Simulation summary

intermetallic Ca2AgAu3 (Cm) by DFT (r2SCAN) => DOS at EF 0.30 per eV per atom
intermetallic Zr4RhCu3 (R-3m) by DFT (r2SCAN) => ε2^inter(0.5 eV) 107, ε2^inter(0.75 eV) 68, ε2^inter(1 eV) 46, ε2^inter(1.25 eV) 31, ε2^inter(1.5 eV) 20, ε2^inter(2 eV) 13
intermetallic Sr3Au2In3 (Cmcm) by DFT (r2SCAN) => minimum gold–indium bond distance d_min 2.82 angstrom, minimum strontium–gold bond distance d_min 3.28 angstrom, minimum strontium–indium bond distance d_min 3.35 angstrom
AuO2F4 (P-1) by hybrid DFT (HSE06) => calculated bandgap 1.21 eV